Calculated properties

According to PBEsol on HSE06 geometries, Al on Zr's site next to Si on Zr's site in monoclinic ZrO2 (P21/c) (charge 0, spin 1/2, about C1 symmetry, nucleus: Zr with 7 O at 2.07 to 2.22 Å, 2.22 Å from the atom with the most spin) (remark: a lower, rearranged state exists; the isotropic part is numerically unsure by about 3 MHz; the isotropic part lacks core polarization) has an isotropic hyperfine parameter a for zirconium-91 of 8.59 MHz.

At the r2SCAN+rVV10 level, the reaction Si-Si + CH3OH → Si-OCH3 + H-Si of one molecule with one Si-Si bond in a-Si:H supercell of composition H12Si108 (hydrogen atomic fraction 10%) (at one 2.43 Å bond picked for a low product, with the attacked Si bonded to 4 Si, and the leaving Si to 4 Si at angles of 62°, 91° and 119° to the bond) (remark: a learned potential made the glass; other bonds change too; some cells of the glass have a lower form; a higher saddle may lie on the way) shows a ZPE correction to the TS energy (relative to the gas-phase molecule and the empty glass) of -0.08 eV.

According to TASK, V_W in the near-interface region of amorphous Al2O3 on a WSe2 monolayer (in monolayer WSe2, 3.2 Å from interface 2, coordinated by 6 Se) (remark: one site in one model; includes a wider rearrangement of the stack; the carrier is trapped on other atoms nearby; not converged with the cell's size; a broken-symmetry spin state; the same calculation in HSE06 missed its lab check) has an effective correlation energy U for defect charge q = -2 of 0.02 eV and an effective correlation energy U for defect charge q = -3 of 0.89 eV.

According to HSE06 on r2SCAN geometries, InAs (F-43m) with Sb on 3.12% of the As sites (5.6×10²⁰ cm⁻³) (periodic array of neutral dopants, at the undoped r2SCAN+rVV10 lattice, no spin-orbit coupling) (remark: not checked against measurements) has a doped-to-undoped conduction band velocity ratio at the filling level for one electron per dopant, corrected for supercell band folding of 1, a spectral weight retained by the unfolded CB at the energy that one electron per dopant would fill it to of 97 %, a Sb-derived fraction of the conduction band (CB) at the nominal Fermi level for one electron per impurity of 1.3 % and a projected weight of the undoped conduction band on the atom to be replaced, at the level one electron per dopant would reach of 1.2 %.

At the optB88-vdW on rev-vdW-DF2 geometries level, an ordered monolayer of the alkene C6H12 (Ge-H* + R-CH=CH2 → Ge-CH2CH2R*, R = butyl) on (111) face of Ge with one Ge–H bond per top-layer atom (3.61 molecules/nm², 1 per cell) (remark: not checked against measurements) shows a per-molecule reaction energy ΔE_r (from the uncoated surface and gaseous reactant, ΔE_r < 0 favorable) of -1.73 eV.

According to PBEsol on r2SCAN+rVV10 geometries, a free-standing (101) film of 6 cation layers cut from tetragonal (P42/nmc) Hf0.5Zr0.5O2 (indexed on a 3.6 × 3.6 × 5.2 Å cell, Hf and Zr in alternate planes, bare, doped with 2 Ga for Hf and 1 O vacancy per 45 Å² cell, dopants in the middle layers) (remark: not checked against measurements; the doped film is only metastable) has a doping energy per Ga atom, β-Ga2O3 source and m-HfO2 sink of 0.745 eV per Ga and an absolute change in vacuum-level offset upon doping of 0.06 eV.

According to a collision-limit estimate on CCSD(T)//PBE0-D3(BJ), the gas-phase reaction AlMeCl2 → AlCl2 + Me (remark: not checked against measurements) has a log10 of the upper limit to the high-pressure-limit rate constant (s⁻¹) at 200 °C of -20.9, a log10 of the upper limit to the high-pressure-limit rate constant (s⁻¹) at 300 °C of -14.2 and a log10 of the upper limit to the high-pressure-limit rate constant (s⁻¹) at 400 °C of -9.5.

At the ωB97M-V//r2SCAN+rVV10 level, CO on β-Si3N4(10-10) with surface coverages of 4.5 NH2/nm² and 4.5 NH/nm² (non-dissociative adsorption, θ = 0.76 nm⁻²) (remark: not checked against measurements) shows an E_ad (negative values indicate attraction to the surface) of -0.21 eV.

According to r2SCAN+rVV10, a free-standing (001) slab of antipolar orthorhombic (Pbca) Hf0.5Zr0.5O2 with 6 cation layers (Miller indices for a 10.0 × 5.2 × 5.1 Å cell, alternate Hf and Zr planes, bare, 2 La_Hf and 1 V_O per 53 Å² of cell area, dopants placed mid-slab) (remark: not checked against measurements; the doped film is only metastable; the k-mesh can miss a band edge) has an ionisation energy on the higher-vacuum-level side of 7.12 eV, an ionization energy of the surface with the lower vacuum level of 6.56 eV, an electron affinity of the surface with the higher vacuum level of 3.52 eV, an EA (lower-vacuum-level face) of 2.96 eV and a theoretical band gap (counting any surface states) of 3.60 eV.

According to RPBE//rev-vdW-DF2, the reaction Ni(CO)4* → Ni(CO)3* + CO* on Si-terminated NiSi2(111) precovered with 15.6 Ni per nm² (1.15 nm² cell) (remark: the saddle is mainly another motion than the bond's breaking) has a reverse activation barrier from the separately adsorbed products of 2.73 eV and an apparent activation energy relative to the gas-phase reactant of 0.23 eV.

According to PBE0-D3(BJ)/SMD//B3LYP-D4, Si–N bond rupture upon H3PO4 attack on the silicon nitride model compound SiF3-N(SiH3)2 in aqueous media (associative attack at 1 molar etchant, with 2 more water molecules included explicitly) (remark: this method missed its lab check; the change with temperature is unreliable; ωB97M-V's Si-N barriers are far below those from measured etch rates) has a per-bond log10 TST rate (rate in s⁻¹) for 1 M etchant at T = 80 °C of 4.9 and a per-bond log10 TST rate (rate in s⁻¹) for 1 M etchant at T = 160 °C of 4.3.

At the G0W0@ωB97X-D3(BJ)//ωB97X-D3(BJ) level, gaseous SiHFBr2 (name: dibromofluorosilane) shows an IE of occupied level 1, numbered from the top with degenerate levels merged of 11.2 eV, an IE of occupied level 2, numbered from the top with degenerate levels merged of 11.6 eV, an IE of occupied level 3, numbered from the top with degenerate levels merged of 12.1 eV, an IE of occupied level 4, numbered from the top with degenerate levels merged of 13.4 eV, an IE of occupied level 5, numbered from the top with degenerate levels merged of 13.7 eV and an IE of occupied level 6, numbered from the top with degenerate levels merged of 16.3 eV.